## 2H-MoS2 [P63/mmc], interstitial H, 2H polytype, at the measured lattice, charge +1, C3v symmetry
DFT-r2SCAN results
bond length H-S (at the defect): 1.363 Å
net spin moment: 0 μB